Simulation summary

formula, space group, method, remark, energy of mixing from InGa3O6 and InAl3O6 in the Cm structure [meV/atom]
monoclinic GaAl2InO6, Cm, LDA, doubtful: it includes the strain energy of another functional's geometry, 4.872